DFT results

* monoclinic K$_{2}$Pt(H$_{2}$O$_{2}$)(CN)$_{4}$ (C2/c): r2SCAN formation energy -0.34 eV/atom
* tetragonal La$_{2}$Pd$_{3}$AgGa$_{4}$ (P$\bar{4}$m2): r2SCAN mean Bader charge (La) 1.60 e, mean Bader charge (Pd) -1.00 e, mean Bader charge (Ag) -0.53 e, mean Bader charge (Ga) 0.09 e